4H-SiC (P63mc), As on Si's site next to P on C's site by r2SCAN (remark: As_Si–P_C(+2) can rearrange into a lower defect) -> ΔE relative to the closest pair (lowest found, q = +2, d = 3.61 Å) -0.12 eV
hafnium zirconate (HfZrO₄) (Pc, no. 7), scandium–yttrium complex (ScHf–YZr), ordered alloy by HSE06 (remark: the host may rearrange around Sc_Hf–Y_Zr(+2); the host may rearrange around Sc_Hf–Y_Zr(+1)) -> (2+/+) defect level above the top of the valence band 0.42 eV, (2+/+) defect level below the bottom of the conduction band 5.16 eV
CsNiBr3 (P63/mmc), (11-20) surface, ending in Br over CsNiBr by r²SCAN+U+rVV10 -> local moment on the nickel atoms nearest the surface 1.63 μ_B
C4H12CaO10 (P-1), N on O's site, site 2i at 0.18 0.52 0.41 by HSE06 (remark: further charges may be stable) -> (+/-) defect level above the top of the valence band 2.47 eV, (+/-) defect level below the bottom of the conduction band 3.66 eV
Sr₂RhGe (R3m, no. 160) by r²SCAN+rVV10 -> nearest-neighbour Rh–Ge distance 2.47 Å, nearest-neighbour Sr–Ge distance 3.22 Å, nearest-neighbour Sr–Rh distance 3.22 Å
lithium triniobate (LiNb₃O₈) (Cmcm, no. 63), promethium at the lithium position (PmLi), at the defect's most favorable μ limit by r²SCAN with HSE06 band edges (remark: further charges may be stable) -> ΔEf(q = +2) with the Fermi energy at the VBM -6.76 eV
monoclinic arsenic(III) telluride, hafnium at the arsenic position (HfAs), 4i position, fractional coordinates 0.29, 0, 0.86 by r²SCAN+rVV10 with HSE06 band edges -> (+/0) defect level above the top of the valence band 0.76 eV, (+/0) defect level below the bottom of the conduction band 0.00 eV
C15 NbCo2 (Fd-3m), neutral Co vacancy, Co-rich by r2SCAN -> energy of formation 2.20 eV